Simulation summary

When a Si-for-Ga substitution (SiGa) (site 2 of 3) in ordered Ga₀.₆₂₅Al₀.₃₇₅Sb [Cm, no. 8] (20% Si) is calculated with r²SCAN, the calculated widest gap near the Fermi level is 0.298 eV and the calculated gap between filled and empty levels is 0.000 eV. When the (100) surface of Ga3Al2Sb5 [C2] (14.5 Å film) is calculated with SOGGA (remark: doubtful: it includes the strain energy of another functional's geometry), the surface energy is 0.73 J/m2. When a Rh-for-Pt substitution (RhPt) in fct CoPt (1 in 16) is calculated with HSE06 (remark: doubtful: it relaxed to a cell whose proportions differ from the given one's by over 8%), the density of states within about 0.4 eV of the Fermi level is 0.308 states/eV per atom, the spin polarisation near the Fermi level is -34.04 %, the net spin moment of the cell is 43.54 μB and the largest spin moment on one atom is 2.547 μB. When a neutral W vacancy (6-fold site) in YAgW2O8 [C2/m] (24-atom cell, from the pure elements) is calculated with WC (remark: doubtful: it includes the strain energy of another functional's geometry), the formation energy is 11.32 eV. When a (110) film of Sc3BC3 (about 12 Å thick (on the ordered crystal's own axes)) is calculated with HSE06, the density of states within about 0.2 eV of the Fermi level is 0.119 states/eV per atom. We ran r²SCAN on the (10-10) surface of TiCu2 [P6/mmm] (14.5 Å film) and found that its surface energy is 2.30 J/m2. When C₄NbTa₂Ti [I4̄m2, no. 119] is calculated with PBEsol, the volume is 10.7 Å³/atom. When the In₃Rh₂(0001) surface [P3̄m1, no. 164] (21.9 Å film) is calculated with HSEsol (remark: doubtful: it includes the strain energy of another functional's geometry), the surface energy is 1.11 J/m2. We ran HSE06 on the Co₅Mn₆Pt(001) surface [Immm, no. 71] (6.1 Å film) (remark: doubtful: it includes the strain energy of another functional's geometry) and found that its surface energy is 1.33 J/m2. As measured, GeS2 (amorphous) has a Debye temperature of 170 K (low-temperature limit). We ran r²SCAN on tetragonal GeS₂ [I4̄2d, no. 122] and found that its elastic constant C44 is 28.73 GPa, its Poisson's ratio (Hill average) is 0.224, its longitudinal speed of sound in a polycrystal is 3.842 km/s, its transverse speed of sound in a polycrystal is 2.292 km/s and its elastic Debye temperature is 261.5 K. We ran r²SCAN on ordered AlAs₀.₇₅Sb₀.₂₅ [Cm, no. 8] and found that its lattice constant a is 13.47 Å, its lattice constant b is 8.185 Å, its lattice constant c is 9.776 Å and its β of the conventional cell is 133.5 °. When Al₄CuNbRu₄ [Amm2, no. 38] is calculated with MACE-MPA-0 (machine-learned potential), the shear modulus (Hill average) is 100.0 GPa, the Young's modulus (Hill average) is 257.4 GPa, the Poisson's ratio (Hill average) is 0.286, the longitudinal speed of sound in a polycrystal is 6.513 km/s, the transverse speed of sound in a polycrystal is 3.564 km/s and the elastic Debye temperature is 489.8 K. We ran evGW0@r²SCAN on B₂C₂Sr [I4/mcm, no. 140] and found that its calculated band gap is 0.92 eV. We ran vdW-DF on Ga substituting for Zn in MgSc2Zn [Fm-3m] (1 in 8) and found that its density of states within about 0.4 eV of the Fermi level is 0.941 states/eV per atom. When a Zr-for-W substitution (Zr_W) (next to 6 Si, 2 Ti and 4 W) in Si₈Ti₃V₃W₂ [Pmm2, no. 25] (1 in 4) is calculated with HSE03, the density of states within about 0.4 eV of the Fermi level is 0.397 states/eV per atom. We ran rev-vdW-DF2 on the As₄BGa₄Sb(112̄0) surface [R3m, no. 160] (7.9 Å film) and found that its ionization potential is 4.93 eV. We ran r²SCAN+SOC on AsGeLa₄S₂ [P2/m, no. 10] and found that its density of states within about 0.4 eV of the Fermi level is 0.277 states/eV per atom. We ran HSE06 on In substituting for Zn (site 3 of 7) in MgZn7S7Te [P1] (1 in 14) and found that its calculated widest gap near the Fermi level is 1.514 eV and its calculated gap between filled and empty levels is 0.000 eV. We ran LDA on BiScZr [I4/mmm, no. 139] and found that its density of states within about 0.4 eV of the Fermi level is 0.988 states/eV per atom. When Cl₂KTl [P4/mmm, no. 123] is calculated with HSE06, the calculated widest gap near the Fermi level is 2.953 eV and the calculated gap between filled and empty levels is 2.953 eV. When the Cu₂S₃SeSiZn(010) surface [Cm, no. 8] (3.7 Å film) is calculated with PBEsol, the calculated band gap is 1.95 eV. We ran r²SCAN on a neutral Cd antisite on the Sb site (CdSb) in AsCdSbSn [I2₁2₁2₁, no. 24] (32-atom cell) and found that its mean outward shift of the defect site's first shell of neighbours is 0.056 Å and its largest shift of a host atom is 0.243 Å. We ran HSE06 on the Cd₃Hg₂S₂Te₃(112̄0) surface [R3m, no. 160] (4.4 Å film) and found that its calculated smallest direct gap is 2.430 eV. When the In₂MgRh₃(010) surface [Cmmm, no. 65] (13.4 Å film) is calculated with r²SCAN, the mean distance to the nearest neighbour is 2.711 Å, the distance between the film's outermost nuclei is 11.57 Å and the shortest distance between two atoms is 2.655 Å.